Computed values

Formula	Space group	System	Method	E_surf [J/m²]
rhombohedral TlGdSe₂(11-20) surface	R-3m	film 6.2 angstroms in thickness	PET-OMat-S (machine-learned potential)	0.59